At the HSE06@PBE level, the (010) surface of LiC (space group Immm) (21.7-Å-thick slab) shows a calculated VBM–CBM gap of 3.99 eV. According to HSE06@PBE, a neutral Br interstitial in B2 caesium bromide (32-atom host supercell) has a calculated largest energy gap near the Fermi level of 2.923 eV, a calculated gap between the highest occupied and lowest unoccupied levels of 1.367 eV, a total spin moment ms of the cell of 1 μ_B and a maximum local spin moment of 0.306 μ_B. In experiments on undoped CsBr (CsCl type, Pm-3m), the band gap is 7.3 eV (mostly low-temperature values). According to DFT-LDA, a neutral vacancy on the C sublattice in Ti2CN (space group R-3m) (28-atom host supercell) has a DOS near EF (about ±0.4 eV) of 0.315 states/eV per atom. At the r²SCAN+D3(BJ) level, a sheet of Hf2SSe3 (space group Pm) (3 layers) shows an electron effective mass of 0.39 mₑ. According to r²SCAN, the (100) surface of O'3-sodium nickel dioxide (5.0-Å-thick slab) has a mean nearest-neighbour (NN) spacing of 1.923 Å, a geometric slab thickness excluding atomic radii of 4.857 Å and a minimum distance between any two atoms of 1.814 Å. At the GGA-PBE level, thortveitite-type manganese(II) pyrovanadate shows a net spin moment of 0.91 μ_B/atom. According to SevenNet-l3i5 (machine-learned potential), orthorhombic MgSiN2 (space group Pna21) has a formation energy per atom of -1.21 eV per atom. At the AM05 level, KNaH2 (space group P4/mmm) (remark: doubtful: it includes the strain energy of another functional's geometry) shows a ΔH_mix relative to NaH (Fm-3m) and KH (Fm-3m) of 51.41 meV per atom.